Computed values

DFT-r2SCAN gives MnFe4Ga (space group P-1, #2) a magnetic moment of 2.31 μB per atom. DFT-r2SCAN gives Nb8Rh (space group R-3, #148) a computed band gap of 0.00 eV. DFT-r2SCAN gives the (110) face of Hf2Ti3Si4 (space group P41212, #92) a surface energy of 2.17 J/m². the study of adsorption in HSE06+D4 (starting from r2SCAN+rVV10's structures) predicts that the (100) surface of BaGe2P2 (space group P42mc) (remark: at this coverage) has an adsorption energy of H by HSE06+D4 of -0.68 eV. r2SCAN+rVV10 predicts that CsAgZrTe3 (space group P21/m, #11) has a formation energy of -0.97 eV per atom. DFT-r2SCAN gives NaBaBO3 (space group C2/m, #12) a density of 4.50 g/cm³, an energy above competing phases of -36 meV/atom and a cohesive energy of 5.71 eV/atom. DFT-r2SCAN gives the (100) face of La2Y3Pt4 (space group P21/c, #14) a surface energy of 0.90 J/m². DFT-r2SCAN gives Sr14Nb12O42N (space group P1) (no spin) a formation energy of -3.12 eV per atom. DFT-r2SCAN predicts that Bi3ScO6 (space group R-3, #148) has an elongation of the equilibrium shape of 2.17, a flatness of the equilibrium shape of 1, a share of the equilibrium shape on its main form of face of 71 %, a mean surface energy of the equilibrium shape of 0.35 J/m², a formation energy of a 5 nm particle of -1.819 eV per atom and a sphericity of the equilibrium shape of 0.85. DFT-r2SCAN predicts that SnNb2O6 (space group C2/c) has a depth of the self-trapped electron's level of 0.92 eV, an electron self-trapping energy of 0.18 eV and a depth of the level of an electron self-trapped on Nb of 0.92 eV. DFT-PBEsol gives Y3TaN4 (space group Cmmm, #65) a formation energy of -1.71 eV per atom. DFT-HSE06 gives In2AlP3 (space group I-4m2, #119) a computed band gap of 2.10 eV. DFT-r2SCAN gives the (010) surface of PdV2O6 (space group P-1) a surface energy of 0.52 J/m². DFT-HSE06 gives Ba5Bi2O2 (space group P4/mmm, #123) a computed band gap of 0.71 eV. DFT-r2SCAN predicts that Fe30Pd23 (space group R-3, #148) has a magnetic moment of 1.81 μB per atom. the study of a defect (r2SCAN+rVV10, against HSE06's band edges) predicts that vanadium substituting for Si in CdI2-type SiS2 has a defect's formation energy in mid-gap, under the growth that favours it of 0.62 eV.